Calculated properties

When neutral Sn on the Ni site (Sn_Ni) in NiSn2 (Fm-3m) (cell size N_atoms = 24) is calculated with HISS (remark: doubtful), the DOS near EF (about ±0.4 eV) is 0.378 states/eV per atom.
We ran r2SCAN meta-GGA on AgCuNiSn(010) (Ama2) (film 13.4 angstroms in thickness) and found that its average nearest-neighbor distance is 2.572 Å, its film thickness (nucleus to nucleus) is 12.01 Å and its shortest interatomic distance d_min is 2.520 Å.
We ran DFT (PBEsol) on CoNi2Si3 (P4/mmm) and found that its volume is 10.8 Å3/atom.
When a neutral interstitial H atom (H_i) in Na2CaSnBr6 (R3) (30-atom cell, chemical potentials of the pure elements) is calculated with r2SCAN meta-GGA, the defect formation enthalpy ΔHf is 1.94 eV.
We ran HSE06+D3 on NbVO5 (Pmn21) and found that its mass density is 4.108 g/cm^3, its average nearest-neighbor distance is 1.749 Å, its cell parameter a is 3.683 Å, its b is 4.012 Å, its unit-cell parameter c is 12.24 Å and its average bond length from V to its 5 closest atoms is 1.837 Å.
When Mg3Y3IrPt2(10-10) (P-62m) (film 18.9 angstroms in thickness) is calculated with SG4 (remark: doubtful: it includes the strain energy of another functional's geometry), the surface energy σ is 1.32 J/m².
We ran vdW-DF2 on RhNi3 (I4/mmm) (remark: doubtful: it includes the strain energy of another functional's geometry) and found that its enthalpy of formation is 0.12 eV/atom.
When the (100) surface of CaLa2Ni2 (Cmmm) (4.1 Å film) is calculated with DFT (PBEsol), the DOS near EF (about ±0.2 eV) is 0.890 states/eV per atom.
We ran r2SCAN meta-GGA on neutral Zn on the Mn site (Zn_Mn) in MnAuZn2 (I-4m2) (32-atom cell, chemical potentials of the pure elements) and found that its defect formation enthalpy ΔHf is 0.40 eV.
When Bi substituting for Ta in Ta2Nb2MoP5 (P-6m2) (1 in 6) is calculated with r2SCAN meta-GGA, the cell parameter a is 3.339 Å, the unit-cell parameter c is 16.65 Å, the average distance from the dopant site to its 6 nearest neighbors is 2.741 Å and the per-atom volume change ΔV/V0 is 3.175 %.
When the (100) surface of Hg2ZnS3 (Cmc21) (6.0 Å film) is calculated with HSE06 hybrid DFT, the computed energy gap is 2.51 eV.
When lanthanum orthoantimonate(001) (C2/c) (film 6.1 angstroms in thickness) is calculated with HSE06 hybrid DFT, the EA is 2.87 eV.
We ran HSE06 hybrid DFT on La3V2N6(101) (I4/mmm) (film 3.8 angstroms in thickness) (remark: doubtful: it includes the strain energy of another functional's geometry) and found that its surface energy σ is 1.17 J/m².
We ran r2SCAN meta-GGA on a Ta-for-Ti substitution (Ta_Ti) in epsilon-dititanium nitride (on 1 of 16 sublattice sites) and found that its DOS near EF (about ±0.4 eV) is 0.459 states/eV per atom.
We ran sX-LDA on SnGe6STe6 (Cm) and found that its computed max. energy gap near EF is 0.583 eV and its computed electronic gap between occupied and empty levels is 0.583 eV.
We ran HSE12 on a (110) film of V4WRu (about 8 Å thick) and found that its electron work function is 4.84 eV.
When BaCaZn (P4/mmm) is calculated with r2SCAN+SOC (remark: doubtful: it includes the strain energy of another functional's geometry), the enthalpy of formation is -0.12 eV/atom.
We ran r2SCAN+D3(BJ)-ATM on SrCuInS3(001) (P21/m) (film 8.1 angstroms in thickness) and found that its EA is 4.07 eV.
When a neutral vacancy on the N sublattice (V_N) (next to 2 Mo and 3 Zr) in ZrMoN2 (P-6m2) (cell size N_atoms = 32) is calculated with r2SCAN meta-GGA, the average outward breathing displacement of the defect's nearest neighbours is -0.062 Å and the maximum host-atom displacement is 0.118 Å.
When Mn2FeGa(110) (Fm-3m) (film 6.1 angstroms in thickness) is calculated with DFT-LDA, the DOS near EF (about ±0.2 eV) is 0.893 states/eV per atom, the spin polarization near the Fermi level is 7.14 % and the maximum local spin moment is 3.524 μ_B.
When TaGeSb (P4/nmm) is calculated with DFT (PBEsol), the volume is 18.7 Å3/atom.
We ran vdW-DF3-opt2 on the (110) surface of Hf2RuRh (P4/mmm) (4.5 Å film) and found that its electron work function is 4.29 eV.
We ran SOGGA on Ba substituting for K (7-fold site) in K2HSBr (P21/m) (1 in 12) (remark: doubtful: the moment doesn't fit the electron count, so bands are partly filled on this k-mesh) and found that its total magnetic moment per cell is 0.887 μ_B and its maximum local spin moment is 0.037 μ_B.
When Ba2NbO4(001) (I4/mmm) (film 6.6 angstroms in thickness) is calculated with optPBE-vdW, the electron work function is 2.40 eV.
When Mo10Si5P (C2) is calculated with r2SCAN+SOC, the DOS near EF (about ±0.4 eV) is 0.677 states/eV per atom.
We ran MACE-MPA-0 (machine-learned potential) on MgPtPd4(010) (Cmmm) (film 11.6 angstroms in thickness) and found that its surface energy σ is 1.60 J/m².
When a Cd-for-Cu substitution (Cd_Cu) in chalcopyrite copper aluminium ditelluride (on 1 of 8 sublattice sites) is calculated with OFR2, the computed max. energy gap near EF is 1.140 eV and the computed electronic gap between occupied and empty levels is 0.000 eV. When undoped CuAlTe2 (I-42d) is measured, the band gap is 2.06 eV.
When Cs4Au4I7Br5 (Cmm2) is calculated with PET-MAD-S 1.6 (machine-learned potential), the transverse acoustic velocity vT in polycrystalline form is 1.087 km s⁻¹ and the Debye temperature derived from elastic moduli is 107.0 K.
We ran WC on CrPd2Au6 (C2/m) (remark: not the ground state) and found that its magnetization M is 0.45 μB per atom.
We ran r2SCAN meta-GGA on the (110) surface of BeCd2O3 (Cmc21) (5.0 Å film) and found that its computed energy gap is 1.50 eV.
We ran r2SCAN+rVV10 on a Co-for-Ir substitution (Co_Ir) (next to 4 In and 8 Ir) in Ir6InAl (P4/mmm) (on 1 of 24 sublattice sites) and found that its DOS near EF (about ±0.4 eV) is 0.920 states/eV per atom, its spin polarization near the Fermi level is -2.75 %, its total magnetic moment per cell is 1.973 μ_B and its maximum local spin moment is 1.884 μ_B.
We ran r2SCAN+SOC on PdTe5(100) (P2/m) (film 20.3 angstroms in thickness) (remark: doubtful: it includes the strain energy of another functional's geometry) and found that its surface energy σ is 0.27 J/m².